Simulation summary

* (100) ordered Hf0.8Ti0.2C surface in C2/m, monoclinic, 18.6 Å thin film: GGA-PBE (remark: doubtful: it includes the strain energy of another functional's geometry) γ_surf 4.11 J/m2